Computed values

Ge3SSeTe (Cm), (010) surface, 7.9 Å film
functional: rev-vdW-DF2
ionization potential (IP): 5.00 eV

Pt3SSe3Te2(010) slab (Cm), 3.9 Å thick layer
functional: hybrid DFT (HSE06)
remark: doubtful: this k-mesh is coarse for a metal
ionization potential (IP): 5.31 eV

Na2PtI6 (R-3), 2D sheet, 1-layer
functional: DFT (LDA)
ionization potential (IP): 6.51 eV

Cs2NaTiCl6, (110) film, about 11 Å thick
functional: DFT (r2SCAN)
ionization potential (IP): 4.61 eV

Ba2MgAsSb, slab cut parallel to the (100) plane, about 10 Å thick, orientation given in the ordered crystal's axes, with calcium in place of the outermost barium
functional: HSE12s
ionization potential (IP): 4.03 eV

RhSbS3, 2D sheet
functional: HISS
ionization potential (IP): 5.91 eV

RbO4Br (Pnma), (100) surface, 9.4 Å film
functional: DFT (r2SCAN)
ionization potential (IP): 7.33 eV

Mg2SeI2, Va_Se^× in a sheet, calculated in a cell of 35 atoms
functional: MS2
ionization potential (IP): 4.86 eV

Sr3As2(010) slab (Immm), 8.9 Å thick layer
functional: sX-LDA
ionization potential (IP): 3.34 eV

SrGaAlSe4(101) slab (P4/nbm), 9.6 Å thick layer
functional: r2SCAN+rVV10
ionization potential (IP): 5.96 eV

InAlO3(100) slab (Pnma), 10.5 Å thick layer
functional: DFT (r2SCAN)
ionization potential (IP): 7.00 eV

BaHfAs2(11-20) slab (R-3m), 8.0 Å thick layer
functional: DFT-PBEsol
ionization potential (IP): 3.43 eV

In2B2PAs3(010) slab (Cm), 7.5 Å thick layer
functional: DFT (r2SCAN)
ionization potential (IP): 4.51 eV

RbCl2(100) slab (I4/mmm), 6.7 Å thick layer
functional: hybrid DFT (HSE06)
ionization potential (IP): 6.01 eV

Pb6Se5Te (C2/m), (010) surface, 19.6 Å film
functional: revTPSS
ionization potential (IP): 4.49 eV

rhombohedral CrCl3, 2D sheet, number of layers: 2
functional: vdW-DF-C09
ionization potential (IP): 6.40 eV

Mg2Zn3SSe4(010) slab (Imm2), 8.1 Å thick layer
functional: r2SCAN+D3(BJ)
ionization potential (IP): 6.17 eV

IrSF, sheet
functional: DFT (r2SCAN)
remark: doubtful
ionization potential (IP): 5.97 eV

Cu2FeAlO4(10-10) slab (P-3m1), 4.9 Å thick layer
functional: hybrid DFT (HSE06)
remark: doubtful: this k-mesh is coarse for a metal
ionization potential (IP): 5.70 eV

R-Nb2O5(010) slab, 3.8 Å thick layer
functional: r2SCAN+D3(BJ)
ionization potential (IP): 7.01 eV
measured: Nb2O5 (phase not stated): ionisation energy = 7.79 eV

Sn4PtS3Se7 (Cm), 2D sheet, number of layers: 2
functional: SCAN+rVV10
remark: doubtful
ionization potential (IP): 6.27 eV

ScGaN2(010) slab (C2/m), 4.6 Å thick layer
functional: HSE12s
remark: doubtful: the cell's symmetry or starting geometry may have kept it from a lower structure
ionization potential (IP): 4.08 eV

In5As4Sb(100) slab (Imm2), 8.7 Å thick layer
functional: DFT-PBEsol
ionization potential (IP): 4.84 eV

Ag2HgSI2(100) slab (Cmc2_1), 6.8 Å thick layer
functional: DFT (r2SCAN)
ionization potential (IP): 6.18 eV